{"formula": "CdCl2", "sg": "R-3m, #166", "case": "atomically thin sheet, number of layers: 2", "xc": "rev-vdW-DF2", "electron affinity [eV]": 4.5}
{"formula": "alpha-quartz SiO2", "case": "(0001) facet, film thickness 9.2 Å", "experiment": "SiO2 (phase not stated): electron affinity = 0.9 eV", "xc": "HSE06@PBE", "electron affinity [eV]": 4.4}
{"formula": "CaLaAlO4", "sg": "I4mm", "case": "(100) surface, 5.6 Å film", "xc": "DFT-PBEsol", "electron affinity [eV]": 1.9}
{"formula": "Ga2AlAsSb2", "sg": "Imm2, #44", "case": "(100) facet, film thickness 8.6 Å", "xc": "HSE06@PBE", "electron affinity [eV]": 4.0}
{"formula": "SnSi2", "sg": "C2/m, #12", "case": "(100) facet, 6.2 Å layer with hydrogen surface passivation", "xc": "revPBE", "electron affinity [eV]": 3.7}
{"formula": "marcasite-type FeP2", "case": "(010) facet, film thickness 8.4 Å", "xc": "LAK", "remark": "doubtful", "electron affinity [eV]": 5.3}
{"formula": "RbInS2", "sg": "I-42d", "case": "(110) surface, 7.8 Å film", "xc": "vdW-DF-C09", "electron affinity [eV]": 2.5}
{"formula": "ordered Mg0.25Cd0.25Hg0.5Br2", "case": "atomically thin sheet", "xc": "DFT-PBEsol", "electron affinity [eV]": 4.9}